Computed values

rhombohedral In<sub>2</sub>Ga<sub>2</sub>BAs<sub>5</sub> (11-20) surface (R3m, no. 160), 8.0-Å-thick slab by DFT (LDA) → conduction band minimum below the vacuum level 4.20 eV
monoclinic ScClI<sub>2</sub> (C2/m, no. 12), 2D sheet, 1L nanosheet by BEEF-vdW → conduction band minimum below the vacuum level 4.35 eV
rhombohedral SrHfP<sub>2</sub> (strontium hafnium phosphide) (R3m, no. 160), (11-20)-oriented surface, 5.7-Å-thick slab by DFT-r2SCAN → conduction band minimum below the vacuum level 3.36 eV
tetragonal Tl<sub>2</sub>MnCl<sub>2</sub>Br<sub>4</sub> (101) surface (I4/mmm, no. 139), 17.1-Å-thick slab by DFT-PBEsol → conduction band minimum below the vacuum level 5.71 eV
orthorhombic K<sub>2</sub>TlBr<sub>3</sub> (potassium thallium bromide) (Immm, no. 71), (010)-oriented surface, 9.8-Å-thick slab by DFT-HSE06 → conduction band minimum below the vacuum level 1.56 eV
rhombohedral Mg<sub>2</sub>Zn<sub>3</sub>Se<sub>2</sub>Te<sub>3</sub> (11-20) surface (R3m, no. 160), 6.4-Å-thick slab by DFT-PBEsol → conduction band minimum below the vacuum level 3.57 eV
monoclinic copper germanate (010) surface (P2<sub>1</sub>/c, no. 14), 10.1-Å-thick slab by DFT-r2SCAN → conduction band minimum below the vacuum level 5.96 eV
monoclinic Sr<sub>2</sub>UCu<sub>2</sub>S<sub>5</sub> (strontium uranium copper sulfide) (C2/m, no. 12), (010)-oriented surface, 5.9-Å-thick slab by DFT-HSE06 (remark: doubtful) → conduction band minimum below the vacuum level 3.49 eV
monoclinic InGa<sub>5</sub>TeSe<sub>5</sub> (Cm, no. 8), 2D sheet, 2-layer by PBEsol+D3 (remark: doubtful) → conduction band minimum below the vacuum level 3.91 eV
monoclinic Hf<sub>2</sub>S<sub>3</sub>Se (P2<sub>1</sub>/m, no. 11), 2D sheet, 2-layer by HISS → conduction band minimum below the vacuum level 4.94 eV
anti-CdCl2-type Cs2O (R-3m), (11-20) surface, 6.2 Å film by DFT (LDA) → conduction band minimum below the vacuum level 1.96 eV; vs measured: Cs2O (R-3m): electron affinity = 0.6 eV
AgBi2Se3Cl (P21/m), (010) surface, 10.2 Å film by MS1 → conduction band minimum below the vacuum level 3.99 eV